First-principles data

SrHgF4 in P4/mmm, tetragonal, constrained to the CaHgF4 lattice / HSE12s / computed band gap: 5.00 eV
MnOsAl in P4/nmm, tetragonal / N12-SX / computed band gap: 0.00 eV
ScZrZn6 in P-6m2, hexagonal, constrained to the YZrZn6 lattice / HISS+SOC / computed band gap: 0.00 eV
A15 niobium-three-tin, ε = +1.6% along [001], all other strain components zero / DFT (r2SCAN) / computed band gap: 0.00 eV [experiment: unstrained Nb3Sn (A15, Pm-3n): band gap = 0 eV (a metal, no gap)]
BaTiN2 in I-42d, tetragonal / DFT (r2SCAN) / computed band gap: 2.15 eV
CaMnAs in P4/nmm / HSE06+D3(BJ) / computed band gap: 0.00 eV
TiSnPtSe6 in Cm / optB86b-vdW / computed band gap: 0.41 eV
Nb3Ru4Ir in I4/mmm, tetragonal / WC / computed band gap: 0.00 eV
HfPt2Ni in I4/mmm, tetragonal / rev-vdW-DF2 / computed band gap: 0.00 eV
B4P2AsSb in P-4m2, -4.5% uniaxial strain along [001], other dimensions held / GFN1-xTB (tight binding) / computed band gap: 0.88 eV
1T-stannic selenide in P-3m1, trigonal / DD-r2SCANH / computed band gap: 1.59 eV [experiment: band gap = 0.97 eV (trigonal)]
Pt5AlSn in P4/mmm, tetragonal / hybrid DFT (HSE06) / computed band gap: 0.00 eV
AlB2 (aluminium diboride) in P6/mmm, hexagonal, ε = +1% along [0001], all other strain components zero / rSCAN / computed band gap: 0.00 eV
Rb2HfCl2I4 in C2/m, monoclinic / DD-r2SCANH / computed band gap: 4.46 eV
SnSi5 in I-4m2, tetragonal, constrained to the GeSi5 lattice / hybrid DFT (HSE06) / computed band gap: 0.61 eV
Mo2Ag2Cu in I4mm, tetragonal / HISS / computed band gap: 0.00 eV